Calculated properties

According to r2SCAN+SOC, Sb_In (q = 0) (next to 1 Sb and 5 Se) in In3SbSe2 (space group I4/mmm) (30-atom supercell, referenced to the pure elements) (remark: doubtful: it includes the strain energy of another functional's geometry) has a defect formation energy of 1.2 eV.
At the SevenNet-0 (machine-learned potential) level, V_Sc (q = 0) (5-fold site) in As3PSc8Te3 (space group R-3m) (30-atom supercell, referenced to the pure elements) shows a defect formation energy of 1.6 eV.
According to HSE, Au3Pt2 (space group R-3m) has a mean density of states in a window of roughly ±0.2 eV centred on EF of 0.358 states/eV per atom.
At the GGA-PBEsol level, the (110) surface of PuRu (space group Pm-3m) (14.1 Å film) (remark: doubtful) shows a γ_surf of 1.3 J m-2.